Computed values

With r²SCAN molecular dynamics, we obtain for a recoiling O atom in HfO2 (monoclinic baddeleyite structure, axes a < b < c, β = 99°, bonded to 3 Hf, 192-atom cell at 0 K, kicked along [1 -0.98 0.34], 17° from pointing at a bonded neighbour, on a line that passes 0.6 Å from the Hf atom 2.0 Å ahead) (remark: the pseudopotentials are a few % off in the closest collision) a farthest excursion of the struck atom (after a recoil of 39.1 eV) of 3.68 Å and a farthest excursion of the struck atom (after a recoil of 42.8 eV) of 5.46 Å.

Calculations on the Sb PKA in AlSb [F-43m, #216] (PKA coordinated by 4 Al, 144-atom supercell, 0 K, recoil direction [0.32 -0.48 1], 26° from the direction to a bonded neighbor, impact parameter 1.2 Å with the Al atom 2.4 Å ahead) with r²SCAN molecular dynamics yield a farthest excursion of the struck atom (after a recoil of 6.91 eV) of 1.69 Å, a farthest excursion of the struck atom (after a recoil of 8.29 eV) of 1.97 Å, a farthest excursion of the struck atom (after a recoil of 9.95 eV) of 2.39 Å, a farthest excursion of the struck atom (after a recoil of 11.9 eV) of 3.03 Å, a farthest excursion of the struck atom (after a recoil of 13.1 eV) of 3.34 Å and a farthest excursion of the struck atom (after a recoil of 14.3 eV) of 3.60 Å.

With r²SCAN molecular dynamics, we obtain for the Si PKA in SiO2 (low-quartz structure, struck atom bound to 4 O, 0 K box of 180 atoms, launched ca. 3° off the [11-20] direction and 56° off a direct hit on a bonded atom, Si lying 4.9 Å ahead at a lateral offset of 0.3 Å) a farthest excursion of the struck atom (after a recoil of 32.6 eV) of 3.67 Å, a farthest excursion of the struck atom (after a recoil of 35.7 eV) of 4.18 Å, a farthest excursion of the struck atom (after a recoil of 39.1 eV) of 5.78 Å and a farthest excursion of the struck atom (after a recoil of 42.8 eV) of 5.99 Å.

With r²SCAN molecular dynamics, we obtain for the As PKA in GaAs [F-43m, #216] (primary knock-on atom with 4 bonds to gallium, 0 K simulation cell of 144 atoms, launched roughly 3° off [110] and 33° from head-on toward a bonded neighbor, launch line passing 0.2 Å from the arsenic atom 4.0 Å ahead) a farthest excursion of the struck atom (after a recoil of 18.8 eV) of 4.85 Å.

Calculations on the B PKA in BN (hexagonal BN structure, bonded to 3 N, 192-atom cell at 0 K, at r2SCAN+rVV10's lattice, kicked about 3° off [-1010], 3° from pointing at a bonded neighbour, on a line that passes 0.1 Å from the N atom 1.4 Å ahead) with r²SCAN molecular dynamics yield a farthest excursion of the struck atom (after a recoil of 39.1 eV) of 0.73 Å and a farthest excursion of the struck atom (after a recoil of 42.8 eV) of 0.75 Å.

With r²SCAN molecular dynamics, we obtain for the O PKA in InGaZnO4 (layered Ga/Zn-ordered structure (b < a < c), 1 Ga + 3 In bonded neighbours, 182-atom box, T = 0 K, kick [-1 0.49 -0.37], 60° off the nearest bond direction, miss distance 0.8 Å to the Zn atom 3.7 Å ahead) (remark: may be off, as a trajectory didn't conserve energy well) a farthest excursion of the struck atom (after a recoil of 20.6 eV) of 3.61 Å.